First-principles data

Compound & Symmetry & Case & Method & Remark & Result \\
\hline
Ag2CuSn & Pmm2, orthorhombic & - & PBE+D3 & - & D(E) averaged from about 0.4 eV below to about 0.4 eV above EF 0.266 states/eV per atom \\
Pt2S2SeTe & Pm, monoclinic & - & PBE+rVV10L & - & D(E) averaged from about 0.4 eV below to about 0.4 eV above EF 0.248 states/eV per atom \\
TiTaTe4 & P-3m1, trigonal & Hf_{Ti} center, 1 out of 4 & rev-vdW-DF2 & - & D(E) averaged from about 0.4 eV below to about 0.4 eV above EF 0.546 states/eV per atom \\
Hf3ZrN4 & Imm2 & Bi substituting for Hf (site 2 of 2), 16.7% Bi & DFT (PBE) & - & D(E) averaged from about 0.4 eV below to about 0.4 eV above EF 0.273 states/eV per atom \\
TiSe2 & - & Hf_{Ti} center in a sheet, 1 out of 12 & DFT (PBE) & - & D(E) averaged from about 0.4 eV below to about 0.4 eV above EF 0.256 states/eV per atom \\
NbC & I4/mmm, tetragonal & at a (001) biaxial strain of +1.6% & LAK & - & D(E) averaged from about 0.4 eV below to about 0.4 eV above EF 0.356 states/eV per atom \\
MoAl5 & R-3c & Cr substituting for Mo, 1 in 8 & DFT (PBE) & - & D(E) averaged from about 0.4 eV below to about 0.4 eV above EF 0.265 states/eV per atom \\
SnPtS2TeSe & Pm, monoclinic & - & r2SCAN+rVV10 & - & D(E) averaged from about 0.4 eV below to about 0.4 eV above EF 0.196 states/eV per atom \\
Co3Pt2Cu3 & P4mm, tetragonal & - & DFT (PBE) & - & D(E) averaged from about 0.4 eV below to about 0.4 eV above EF 0.856 states/eV per atom; spin polarisation near the Fermi level -52.25 %; maximum atom-resolved spin moment 1.731 μB \\
hexagonal CuS & - & Ag_{Cu} center (3-fold site), Ag doping level: 4.17% & DFT (PBEsol) & - & D(E) averaged from about 0.4 eV below to about 0.4 eV above EF 0.306 states/eV per atom \\
Li2AuAlAs2 & R3m, rhombohedral & Cd_{Li} center (10-fold site), Cd doping level: 12.5% & WC & - & D(E) averaged from about 0.4 eV below to about 0.4 eV above EF 0.157 states/eV per atom \\
Nb2CP & P63/mmc & neutral P-on-C antisite, 32-atom cell & SCAN & - & D(E) averaged from about 0.4 eV below to about 0.4 eV above EF 0.343 states/eV per atom \\
NbMoS4 & Cm, monoclinic & Bi_{S} center (site 1 of 4), 1 out of 24 & DFT-LDA & - & D(E) averaged from about 0.4 eV below to about 0.4 eV above EF 0.416 states/eV per atom \\
Si2GeSn & P3m1 & Ga substituting for Si (next to 3 Si and 1 Sn), 12.5% Ga & DFT (PBE) & - & D(E) averaged from about 0.4 eV below to about 0.4 eV above EF 0.142 states/eV per atom \\
YScIn2N4 & P4/mmm, tetragonal & neutral Y_{Sc} center, calculated in a cell of 32 atoms & TPSS & - & D(E) averaged from about 0.4 eV below to about 0.4 eV above EF 0.014 states/eV per atom \\
HfNb2CN2 & P-3m1, trigonal & neutral V_{Hf} center, calculated in a cell of 24 atoms & DFT (PBE) & - & D(E) averaged from about 0.4 eV below to about 0.4 eV above EF 0.289 states/eV per atom \\
CoNiB2 & Amm2 & - & DFT (PBE) & - & D(E) averaged from about 0.4 eV below to about 0.4 eV above EF 0.475 states/eV per atom \\
Hf2CS & R-3m, rhombohedral & - & DFT-LDA & doubtful & D(E) averaged from about 0.4 eV below to about 0.4 eV above EF 0.293 states/eV per atom \\
Sc2AgTiN4 & P-6m2, hexagonal & - & WC & - & D(E) averaged from about 0.4 eV below to about 0.4 eV above EF 0.212 states/eV per atom \\
ZrMo2N3 & Cmc21, orthorhombic & - & DFT (r2SCAN) & - & D(E) averaged from about 0.4 eV below to about 0.4 eV above EF 0.288 states/eV per atom \\
NaCrN2 & I-42d, tetragonal & - & WC & - & D(E) averaged from about 0.4 eV below to about 0.4 eV above EF 0.358 states/eV per atom; spin polarisation near the Fermi level 46.84 %; maximum atom-resolved spin moment 1.041 μB \\
Li2AuCd & Fm-3m, cubic & - & DFT-LDA & - & D(E) averaged from about 0.4 eV below to about 0.4 eV above EF 0.295 states/eV per atom \\
Ti2ZrSSe5 & P3m1, trigonal & - & r2SCAN+rVV10 & - & D(E) averaged from about 0.4 eV below to about 0.4 eV above EF 0.194 states/eV per atom \\
MnGa4 & Im-3m, cubic & neutral Ga_{i} center, calculated in a cell of 30 atoms & DFT (PBE) & - & D(E) averaged from about 0.4 eV below to about 0.4 eV above EF 0.403 states/eV per atom; spin polarisation near the Fermi level 4.75 %; total magnetic moment per cell 0.724 μB; maximum atom-resolved spin moment 1.571 μB \\
LiMg2Pt & R-3m & neutral Mg-on-Pt antisite, under +2% of biaxial strain in the (111) plane, 32-atom cell & r2SCAN+rVV10 & - & D(E) averaged from about 0.4 eV below to about 0.4 eV above EF 0.346 states/eV per atom \\
hcp Cd & P63/mmc & Ag substituting for Cd, under +2% of biaxial strain in the (0001) plane, 2.78% Ag & optB88-vdW & - & D(E) averaged from about 0.4 eV below to about 0.4 eV above EF 0.343 states/eV per atom \\
CaMnSi & P4/nmm, tetragonal & neutral V_{Si} center, calculated in a cell of 24 atoms & vdW-DF2 & - & D(E) averaged from about 0.4 eV below to about 0.4 eV above EF 0.814 states/eV per atom; spin polarisation near the Fermi level -19.80 %; total magnetic moment per cell 16.53 μB; maximum atom-resolved spin moment 2.623 μB \\
TiCuAl4 & I-4m2 & neutral Cu vacancy, 24-atom cell & DFT (PBEsol) & - & D(E) averaged from about 0.4 eV below to about 0.4 eV above EF 0.448 states/eV per atom \\
BaCuP & P63/mmc, hexagonal & - & rSCAN & - & D(E) averaged from about 0.4 eV below to about 0.4 eV above EF 0.144 states/eV per atom \\
PdTiMoS6 & Cm & Se substituting for S (site 4 of 6), 1 in 18 & PBE+D3(BJ) & - & D(E) averaged from about 0.4 eV below to about 0.4 eV above EF 0.241 states/eV per atom \\
La2RuFeSi2 & P-4m2, tetragonal & - & DFT (PBEsol) & - & D(E) averaged from about 0.4 eV below to about 0.4 eV above EF 0.781 states/eV per atom \\
TaSnSe4 & P-3m1, trigonal & Nb_{Ta} center, Nb doping level: 16.7% & DFT-LDA & doubtful & D(E) averaged from about 0.4 eV below to about 0.4 eV above EF 0.566 states/eV per atom \\